Calculated properties

crystal; symmetry; case; method; remark; result
YScSb; P4/nmm; (100) surface, 6.4 Å film; DFT-LDA; -; density of electronic states g(E) within roughly 0.2 eV on either side of the Fermi level 1.496 states/eV per atom
cubic Sc₂O₃; -; Sr(Sc) (site 1 of 2), 1 out of 16; DFT (PBEsol); -; substitutional energy 4.97 eV
(112̄0)-oriented Ta₃AsP₂ surface; P6̄m2; 8.3 Å thick film; MACE-MPA-0 (machine-learned potential); -; surface energy 1.90 J/m2
(101)-oriented MnCo₅ surface; P4/mmm; 9.5 Å thick film; r2SCAN meta-GGA; doubtful; work function φ 4.47 eV
Sc₆MnAs₂; P6̄2m; -; PET-OMat-S (machine-learned potential); -; enthalpy of formation -0.70 eV per atom
Ca2CoC2N2; Ibam; Al substituting for Co, 1 in 4; MACE-MPA-0 (machine-learned potential); -; substitutional energy 1.82 eV
Co₁₂NiPd₃; P6̄m2; -; optPBE-vdW; doubtful: it includes the strain energy of another functional's geometry; formation energy referenced to the P6̄m2 phases of Co₃Ni and Co₃Pd 1.136 meV atom⁻¹
TlHgCl3; Pnma; (010) surface, 8.6 Å film; DFT (PBEsol); -; VBM depth below vacuum 6.69 eV
Co₄FePtNi₁₂; P1̄; -; r2SCAN meta-GGA; -; average volume per atom 11.0 A^3/atom
TiCr₂; Fd3̄m; Na(Ti), 1 out of 8; r²SCAN+SOC; -; substitutional energy 5.08 eV
V3W2Al; P4/mmm; neutral V-on-Al antisite, 24-atom cell, from the pure elements; DFT (PBEsol); -; E_form 0.61 eV
Cs₂NaYCl₆; Fm3̄m; Se(Cl), 1 out of 24; vdW-DF2; -; "theoretical maximum bandgap in the neighbourhood of the Fermi energy 3.640 eV; theoretical gap between the highest occupied and lowest unoccupied levels 0.000 eV"